Computed values

The (100) surface of ScFe2 (Fd-3m) (ending in half a plane of Fe over Sc) was studied in r2SCAN, where its surface energy per unit area equals 2.0 J/m2.
the monoclinic Sr2Mn2SnO8(110) surface (C2/m) (outermost layer O, subsurface O and Sr) was studied in r2SCAN+U, where its surface energy per unit area equals 0.9 J/m2.
Within r2SCAN, the stillwellite-type BaBAsO5(10-10) surface (outermost layer O, subsurface O and BaAs) is found to have a surface energy per unit area of 0.5 J/m2.
Within r2SCAN, a (010) slab of orthorhombic SiO2 (silica) (Ibam) (outermost layer O, subsurface Si) is found to have a surface energy per unit area of 2.4 J/m2. Experiment gives SiO2 (phase not stated) a mean surface energy of 0.2577 J/m² (powder, filler surface in air, sum of dispersion and polar components, gravimetric wetting measurement).